We ran ωB97X-D3(BJ) on gaseous MgH(vinyl) (name: hydrido(vinyl)magnesium) and found that its Hirshfeld charge of the magnesium atom is 0.60 e, its Hirshfeld partial charge on the terminal hydrogen bound to the central magnesium is -0.25 e and its Hirshfeld group charge q(CH=CH₂) is -0.35 e.

We ran ωB97X-D3(BJ) on gaseous Mg(NH2)(OtBu)⁺ (doublet, rearranged, cation of: amido(tert-butoxo)magnesium) and found that its Hirshfeld charge of the magnesium atom is 0.81 e and its spin population (Hirshfeld) of the magnesium atom is 0.03.

We ran ωB97X-D3(BJ) on gaseous Mg(NEt2)(OH)⁺ (doublet, cation of: (diethylamido)(hydroxo)magnesium) and found that its Hirshfeld charge of the magnesium atom is 0.78 e, its Hirshfeld charge on the NEt2 ligand is 0.56 e, its total Hirshfeld charge on the hydroxido ligand is -0.35 e, its spin population (Hirshfeld) of the magnesium atom is 0.03, its Hirshfeld spin on the diethylamide ligand is 0.96 and its sum of Hirshfeld spin populations on O and H of the hydroxo ligand is 0.00.

We ran ωB97X-D3(BJ) on gaseous MgBr(NH2) (name: amidobromomagnesium) and found that its Hirshfeld charge of the magnesium atom is 0.68 e, its Hirshfeld charge of the bromine atom is -0.35 e and its Hirshfeld charge of the amido ligand is -0.34 e.

When gaseous MgCl(OiPr) (name: chloro(isopropoxo)magnesium) is calculated with ωB97X-D3(BJ), the Hirshfeld charge of the magnesium atom is 0.74 e, the Hirshfeld charge of the chlorine atom is -0.37 e and the OiPr Hirshfeld charge is -0.38 e.

When gaseous MgH(OEt) (name: ethoxohydridomagnesium) is calculated with ωB97X-D3(BJ), the Hirshfeld charge of the magnesium atom is 0.65 e, the Hirshfeld partial charge on the terminal hydrogen bound to the central magnesium is -0.24 e and the Hirshfeld group charge q(OEt) is -0.41 e.

When gaseous Mg(NH2)(OtBu) (name: amido(tert-butoxo)magnesium) is calculated with ωB97X-D3(BJ), the Hirshfeld charge of the magnesium atom is 0.74 e, the Hirshfeld charge of the amido ligand is -0.35 e and the OtBu Hirshfeld charge is -0.39 e.

We ran ωB97X-D3(BJ) on gaseous MgH(vinyl)⁻ (doublet, anion of: hydrido(vinyl)magnesium) and found that its Hirshfeld charge of the magnesium atom is -0.14 e, its Hirshfeld partial charge on the terminal hydrogen bound to the central magnesium is -0.32 e, its Hirshfeld group charge q(CH=CH₂) is -0.54 e, its spin population (Hirshfeld) of the magnesium atom is 0.85, its Hirshfeld spin density on the terminal H of the central Mg atom is 0.05 and its Hirshfeld spin population of the vinyl group is 0.10.

We ran ωB97X-D3(BJ) on gaseous Mg(CF3)Cl (name: chloro(trifluoromethyl)magnesium) and found that its Hirshfeld charge of the magnesium atom is 0.74 e, its Hirshfeld charge on the CF₃ group is -0.39 e and its Hirshfeld charge of the chlorine atom is -0.35 e.

When gaseous Mg(SMe)2⁻ (doublet, anion of: bis(methanethiolato)magnesium) is calculated with ωB97X-D3(BJ), the Hirshfeld charge of the magnesium atom is 0.03 e, the least positive Hirshfeld charge on one methanethiolato ligand is -0.52 e, the most positive Hirshfeld charge on one methanethiolato ligand is -0.51 e, the spin population (Hirshfeld) of the magnesium atom is 0.81, the lowest Hirshfeld spin population on one methanethiolato ligand is 0.07 and the highest Hirshfeld spin population on one methanethiolato ligand is 0.12.

When gaseous MgCl(NCO)⁺ (doublet, cation of: chloro(isocyanato)magnesium) is calculated with ωB97X-D3(BJ), the Hirshfeld charge of the magnesium atom is 0.93 e, the Hirshfeld charge of the chlorine atom is -0.27 e, the Hirshfeld charge on the isocyanato ligand is 0.34 e, the spin population (Hirshfeld) of the magnesium atom is 0.02, the spin population (Hirshfeld) of the chlorine atom is 0.00 and the Hirshfeld spin population on the isocyanato ligand is 0.98.

When gaseous MgH(OH) (name: hydrido(hydroxo)magnesium) is calculated with ωB97X-D3(BJ), the Hirshfeld charge of the magnesium atom is 0.63 e, the Hirshfeld partial charge on the terminal hydrogen bound to the central magnesium is -0.24 e and the total Hirshfeld charge on the hydroxido ligand is -0.39 e.

We ran ωB97X-D3(BJ) on gaseous MgH⁻ (singlet, anion of: magnesium monohydride) and found that its Hirshfeld charge of the magnesium atom is -0.62 e and its Hirshfeld charge of the hydrogen atom is -0.38 e.

When gaseous MgCp⁺ (singlet, cation of: (cyclopentadienyl)magnesium) is calculated with ωB97X-D3(BJ), the Hirshfeld charge of the magnesium atom is 1.00 e and the Hirshfeld charge of the cyclopentadienyl ligand is 0.01 e.

When gaseous MgEt(OH)⁻ (doublet, anion of: ethyl(hydroxo)magnesium) is calculated with ωB97X-D3(BJ), the Hirshfeld charge of the magnesium atom is 0.01 e, the Hirshfeld charge of the ethyl ligand is -0.52 e, the total Hirshfeld charge on the hydroxido ligand is -0.49 e, the spin population (Hirshfeld) of the magnesium atom is 0.79, the net Hirshfeld spin population (α − β) on CH2CH3 is 0.15 and the sum of Hirshfeld spin populations on O and H of the hydroxo ligand is 0.06.

We ran ωB97X-D3(BJ) on gaseous MgEt(OH) (name: ethyl(hydroxo)magnesium) and found that its Hirshfeld charge of the magnesium atom is 0.70 e, its Hirshfeld charge of the ethyl ligand is -0.30 e and its total Hirshfeld charge on the hydroxido ligand is -0.40 e.

We ran ωB97X-D3(BJ) on gaseous MgH(NH2)⁻ (doublet, anion of: amidohydridomagnesium) (remark: the ion is at best metastable) and found that its Hirshfeld charge of the magnesium atom is -0.20 e, its Hirshfeld partial charge on the terminal hydrogen bound to the central magnesium is -0.32 e, its Hirshfeld charge of the amido ligand is -0.48 e, its spin population (Hirshfeld) of the magnesium atom is 0.88, its Hirshfeld spin density on the terminal H of the central Mg atom is 0.06 and its net spin population on the amido moiety in the Hirshfeld scheme is 0.06.

When gaseous MgBr2⁺ (doublet, cation of: magnesium dibromide) is calculated with ωB97X-D3(BJ), the Hirshfeld charge of the magnesium atom is 0.95 e, the charge on each bromine atom by Hirshfeld partitioning is 0.02 e, the spin population (Hirshfeld) of the magnesium atom is 0.00 and the Hirshfeld spin on each Br is 0.50.

We ran ωB97X-D3(BJ) on gaseous MgH(tBu)⁺ (doublet, cation of: (tert-butyl)hydridomagnesium) and found that its Hirshfeld charge of the magnesium atom is 0.69 e, its Hirshfeld partial charge on the terminal hydrogen bound to the central magnesium is -0.17 e, its Hirshfeld (stockholder) charge of the tertiary butyl group is 0.49 e, its spin population (Hirshfeld) of the magnesium atom is 0.10, its Hirshfeld spin density on the terminal H of the central Mg atom is 0.02 and its Hirshfeld spin population on the tert-butyl ligand is 0.88.

When gaseous Mg(NH2)2⁻ (doublet, anion of: diamidomagnesium) is calculated with ωB97X-D3(BJ), the Hirshfeld charge of the magnesium atom is -0.05 e, the q_Hirshfeld per amido ligand is -0.48 e, the spin population (Hirshfeld) of the magnesium atom is 0.87 and the Hirshfeld spin population ρs of each NH₂ ligand is 0.06.

When gaseous MgCl(OMe) (name: chloro(methoxo)magnesium) is calculated with ωB97X-D3(BJ), the Hirshfeld charge of the magnesium atom is 0.76 e, the Hirshfeld charge of the chlorine atom is -0.36 e and the Hirshfeld charge of the OMe group is -0.40 e.

We ran ωB97X-D3(BJ) on gaseous MgI (name: magnesium monoiodide) and found that its Hirshfeld charge of the magnesium atom is 0.34 e, its Hirshfeld charge of the iodine atom is -0.34 e, its spin population (Hirshfeld) of the magnesium atom is 0.89 and its spin population (Hirshfeld) of the iodine atom is 0.11.

When gaseous MgH(OiPr)⁻ (doublet, anion of: hydrido(isopropoxo)magnesium) is calculated with ωB97X-D3(BJ), the Hirshfeld charge of the magnesium atom is -0.09 e, the Hirshfeld partial charge on the terminal hydrogen bound to the central magnesium is -0.32 e, the OiPr Hirshfeld charge is -0.59 e, the spin population (Hirshfeld) of the magnesium atom is 0.83, the Hirshfeld spin density on the terminal H of the central Mg atom is 0.07 and the Hirshfeld spin population on the isopropoxide ligand is 0.10.

We ran ωB97X-D3(BJ) on gaseous MgF(NH2)⁺ (doublet, cation of: amidofluoromagnesium) and found that its Hirshfeld charge of the magnesium atom is 1.03 e, its Hirshfeld charge of the fluorine atom is -0.40 e, its Hirshfeld charge of the amido ligand is 0.37 e, its spin population (Hirshfeld) of the magnesium atom is 0.04, its spin population (Hirshfeld) of the fluorine atom is 0.00 and its net spin population on the amido moiety in the Hirshfeld scheme is 0.96.